First-principles data

Formula; Space group; System; Theory; Remark; Result
TiB2; P6/mmm; interstitial N, under 1 bar of N2, if no compound forms; RPBE on rescaled r²SCAN geometries; not checked against measurements; "log10 of the solubility in N atoms per host atom (100 °C) -70.7; log10 of the solubility in N atoms per host atom (400 °C) -41.0; log10 of the solubility in N atoms per host atom (800 °C) -27.2"
elemental rhodium; No. 225; cleavage fracture on a (111) plane decorated with Zr_Rh substitutional defects, Zr areal density 4.0 nm⁻², i.e. 1 per 4 in-plane primitive cells, uncharged cell, interlayer spacing 2.19 Å at the cut; r²SCAN+rVV10 on r²SCAN geometries; "not checked against measurements; r2SCAN probably overstates the clean faces' magnetism"; relaxed work of separation (both faces together) 5.20 J/m²
SiMe3Cl adsorbed on bare Si(111), with adatoms and rest atoms (2×2); -; undissociated, 0.65 molecules/nm²; ωB97M-V//r²SCAN+rVV10; "the same calculation in r2SCAN+rVV10 missed its lab check; at best metastable, as a reacted form is lower in r2SCAN+rVV10"; adsorption energy (negative if bound) -0.59 eV
MgZn7Se8; F-43m; Nb on Mg's site, an ordered alloy; r²SCAN with HSE06 band edges; -; "zero phonon line (electron capture at charge +2) 1.85 eV; relaxation energy (electron capture at charge +2) 0.26 eV; mean phonon energy (electron capture at charge +2) 25 meV; lower bound on the Huang Rhys factor (electron capture at charge +2) 10.5; classical barrier to nonradiative capture (electron capture at charge +2) 2.38 eV; emission width at 300 K (electron capture at charge +2) 0.29 eV"
T-phase (P42/nmc) ZrO₂ (101) film with 6 layers of metal ions and vacuum on both sides; -; indexed on a 3.6 × 3.6 × 5.2 Å cell, with 2 H2O taken up on each face, doped with 2 Al for Zr and 1 O vacancy per 45 Å² cell, dopants in the outermost cation layer; LDA on r²SCAN+rVV10 geometries; "the same calculation in r2SCAN+rVV10 missed its lab check; includes a lasting rearrangement of the host; the doped film is only metastable with the dopants in the middle"; segregation energy from the film's middle (negative if favorable) -1.066 eV per Al
zirconium(IV) carbide; No. 225; Os impurity, chemical-potential range limited by precipitation of the pure elements or by vacancies forming spontaneously, without other compounds as competing phases; DFT (r2SCAN); this method missed its lab check; "equilibrium activation energy of diffusion by C vacancies, from its most stable site (Zr-rich) 4.28 eV; equilibrium activation energy of diffusion by C vacancies, from its most stable site (C-rich) 7.71 eV"
amorphous In-Ga-Zn oxide (In:Ga:Zn = 1:2:1); -; "Ga atom (bonded to 4 O; 3.38 Å from the defect) at an O vacancy holding one H (charge -1; as H on metal; the missing O was bonded to 1 In, 1 Ga and 1 Zn; nearest metals Zn at 1.7 Å, Ga at 1.9 Å, In at 2.6 Å, Ga at 3.0 Å and Ga at 3.4 Å)"; DFT (r2SCAN); "not checked against measurements; a learned potential made the glass; it may ionize in a larger cell; metals trap two of the electrons, and in HSE06 such forms are almost never as stable as charge +1; without the cell's charged background, about 0.2 eV higher per unit of positive charge; with the core hole its sign may differ"; "initial-state Ga 1s binding-energy shift (relative to its element's mean in the defect-free film) 0.00 eV; initial-state Ga 1s binding-energy shift (relative to the same atom without the defect) -0.36 eV"
Ga-Zn-O in the amorphous phase (Ga:Zn at. ratio 1:5); -; Zn atom (bonded to 4 O at 1.94 to 2.06 Å), quenched, defect-free, sample ID 7; LAK on r²SCAN geometries; "such values missed their lab check; a learned potential made the glass"; quadrupole coupling C_Q of ⁶⁷Zn -15.3 MHz
amorphous SiO₂ with a surface OH density of 4.1 nm⁻²; -; "band of the symmetric C-H stretch of CH3 bonded to C (mixed with the antisymmetric C-H stretch of CH2 bonded to C and N; one mode per cell) at the reacting site after the step (O)2Hf(NEtMe)2* + H2O → (O)2Hf(NEtMe)(OH)* + HNEtMe (earlier: Hf(NEtMe)4 binds at O-H and loses NEtMe as HNEtMe, then the grafted group loses NEtMe as HNEtMe to another O-H), computational cell 1.5 nm² in area"; rev-vdW-DF2; "one small patch, and a learned potential made the glass; the product may have lower forms"; mean length of the stretching bonds 1.102 Å
zero-bias MIM junction of FE Hf₀.₅Zr₀.₅O₂(001) (Pca2_1) with Ag(110) on both sides; -; 8 cation layers, ordered alloy, fcc Ag strained to match the film, abrupt interfaces, single domain, polarization referenced to cubic fluorite, layers numbered along the polarization direction; r²SCAN+rVV10; "not checked against measurements; the electrode is strained by up to 6.8%; an electrode reconstructed"; "mean cation Bader charge in cation plane 1 2.60 e; mean cation Bader charge in cation plane 2 2.66 e; mean cation Bader charge in cation plane 3 2.67 e; mean cation Bader charge in cation plane 4 2.67 e; mean cation Bader charge in cation plane 5 2.67 e; mean cation Bader charge in cation plane 6 2.68 e"
clean W(110) surface; -; C atom (bonded to 2 H and 2 C) of intact adsorbed Si(nPr)Cl3, surface coverage 0.88 nm⁻²; RPBE ΔSCF on r²SCAN+rVV10 geometries; "its lab check passed, but had no case like this; at best metastable, as a reacted form is lower"; core-level C 1s binding energy (from the Fermi level, calibrated to one measured line) 285.23 eV
In-Zn-O in the amorphous phase (In:Zn at. ratio 5:1); -; "In atom (bonded to 6 O; 3.26 Å from the defect) at an O vacancy with one H 2.8 Å away (charge -1; as H on metal; the missing O was bonded to 3 In; the metals nearest to the vacant site are In at 1.5 Å, In at 1.9 Å, In at 2.3 Å, In at 2.8 Å and In at 3.4 Å)"; DFT (r2SCAN); "such values missed their lab check, which had only other elements; a learned potential made the glass; metals trap two of the electrons, and in HSE06 such forms are almost never as stable as charge +1"; "quadrupole coupling C_Q of ¹¹⁵In 209 MHz; field-gradient asymmetry η 0.45"
a 5-atom Co cluster on bare α-MoO3(010); -; lowest form found, unreacted with the surface; rev-vdW-DF2; "the same calculation in r2SCAN+rVV10 missed its lab check; an atom lies within the surface; the flat form isn't level"; "energy per atom relative to the bulk metal 1.12 eV; binding energy per atom against free atoms (positive if bound) 4.05 eV; energy to split into adsorbed clusters of 3 and 2 atoms 0.17 eV"
the aqueous cleavage of the Si-N bond of Si(NHSiH3)(NH2)2-NH2 (a cluster model of silicon nitride) by two HF; -; 3 further explicit waters, etchant at 1 mol/L, its parts already together, associative path; ωB97M-V/SMD//B3LYP-D4; this method missed its lab check; Gibbs energy of the product complex relative to the separated reactants (25 °C) -127.9 kJ/mol
2H-aluminium nitride; -; (S_N + Si_Al) complex, charge +1, spin 1/2, about Cs symmetry, nucleus: Al with 4 N at 1.88 to 1.94 Å, 2.65 Å from the atom with the most spin, mean of 2 alike; r²SCAN on HSE06 geometries; -; "quadrupole coupling eQVzz/h of ²⁷Al 3.42 MHz; net spin on the atom (in its Voronoi cell) 0.073 electrons"
In-Ga-O in the amorphous phase (In:Ga at. ratio 1:5); -; "Ga atom (bonded to 5 O; 3.41 Å from the defect) at an O vacancy with one H 3.2 Å away (charge -1; as H on metal; the missing O was bonded to 3 Ga; the metals nearest to the vacant site are Ga at 1.6 Å, In at 1.8 Å, Ga at 2.1 Å, Ga at 3.1 Å and Ga at 3.4 Å)"; DFT (r2SCAN); "not checked against measurements; a learned potential made the glass; metals trap two of the electrons, and in HSE06 such forms are almost never as stable as charge +1; without the cell's charged background, about 0.2 eV higher per unit of positive charge; with the core hole its sign may differ"; "initial-state Ga 1s binding-energy shift (relative to its element's mean in the defect-free film) 0.17 eV; initial-state Ga 1s binding-energy shift (relative to the same atom without the defect) -0.18 eV"